Formula; Space group; Case; Theory; Remark; Oxygen-17 hyperfine interaction tensor eigenvalue closest to zero [MHz]; Principal component of A(¹⁷O) with the second-largest magnitude [MHz]; Principal component of A(¹⁷O) with the largest absolute value [MHz]; Core-polarisation term of the isotropic ¹⁷O HFCC [MHz]
theta-alumina; C2/m; Al-site vacancy complexed with a N-for-O substitution, charge +3, spin 1/2, on the Al site with 4 O at a mean 1.77 Å and the O site with 3 Al at a mean 1.83 Å, about Cs symmetry, nucleus: O with 1 N at 1.32 Å and 1 Al at 1.89 Å, 1.32 Å from the atom with the most spin, mean of 2 alike; HSE06; -; 5.20; 9.01; -88.8; 23.7
HfZrO4; Pc; Sc on Hf's site next to Sr on Hf's site, polar orthorhombic phase, Hf and Zr in alternate (001) planes, charge 0, spin 1/2, about C1 symmetry, nucleus: O with 1 O at 2.08 Å, 1 Hf at 2.10 Å, 1 Zr at 2.12 Å and 1 Sr at 2.32 Å, with the most spin; HSE06; a lower, rearranged state exists; 40.4; 41.3; -253; 84.3
monoclinic ZrO2; P21/c; Hf on Zr's site next to Nb on Zr's site, charge -1, spin 1, about C1 symmetry, nucleus: O with 3 Zr at 2.13 to 2.24 Å and 1 Nb at 2.21 Å, 2.21 Å from the atom with the most spin; HSE06; -; 1.44; -3.83; 4.30; 1.00
β-gallium oxide; -; O-site vacancy complexed with a C-for-O substitution, charge -1, spin 1/2, on the O site with 3 Ga at a mean 1.91 Å and the O site with 4 Ga at a mean 2.01 Å, about Cs symmetry, nucleus: O with 3 Ga at 1.83 to 1.95 Å, 3.53 Å from the atom with the most spin, mean of 2 alike; HSE06; this charge is never the stable one; -6.83; -6.96; -11.2; 0.81
monoclinic hafnium oxide; -; Cu interstitial complexed with a Lu-for-Hf substitution, charge -1, spin 1/2, about C1 symmetry, nucleus: O with 4 Hf at 2.11 to 2.30 Å, 2.87 Å from the atom with the most spin; HSE06; this charge is never the stable one; -8.07; -8.26; -31.3; 5.71
cubic yttrium oxide; -; interstitial O complexed with a H interstitial, charge 0, spin 1/2, about C1 symmetry, nucleus: O with 1 O at 2.23 Å and 4 Y at 2.25 to 2.47 Å, part of the defect and with the most spin; HSE06; this charge is never the stable one; 42.2; 43.3; -245; 81.8
zircon-type hafnium silicate; -; Y-for-Hf substitution complexed with a La-for-Hf substitution, charge 0, spin 1, about C1 symmetry, nucleus: O with 1 Si at 1.65 Å and 1 Hf at 2.09 Å, with the most spin; HSE06; the defect's images may have set the spin's place; 17.9; 18.5; -120; 38.9
anatase titanium dioxide; I4_1/amd; N-for-O substitution complexed with a N-for-O substitution, charge +1, spin 1/2, about Cs symmetry, nucleus: O with 3 Ti at 1.93 to 1.95 Å, 3.08 Å from the atom with the most spin, mean of 2 alike; HSE06; this charge is never the stable one; -0.37; -1.03; -3.69; 0.62